DFT results

At the DFT (r2SCAN) level, Ta4AlW5 [P4/mmm, tetragonal] ((001) biaxial strain, ε = +0.5%) shows a volume of 16.6 Å³/atom.

According to r2SCAN+SOC, Pb3ZnSeTe3 [Amm2] has a volume of 33.3 Å³/atom.

At the PET-OMat-S (machine-learned potential) level, ScMgLa2 [Pmm2] shows a volume of 29.9 Å³/atom.

At the MACE-MPA-0 (machine-learned potential) level, RhPt2Cd [C2/m, monoclinic] shows a volume of 15.9 Å³/atom.

According to MACE-MPA-0 (machine-learned potential), Mn2FeMoO6 [R3] (remark: doubtful: it relaxed to a cell whose proportions differ from the given one's by over 8%) has a volume of 12.1 Å³/atom.

At the DFT-PBEsol level, BaSrMgWO6 [F-43m, cubic] (at 2.5 GPa) shows a volume of 12.5 Å³/atom.

At the HSE06+D3 level, SeS2 [P1, triclinic] shows a volume of 30.4 Å³/atom.

According to DFT (LDA), Hf2SnSe6 [P-3m1, trigonal] has a volume of 23.8 Å³/atom.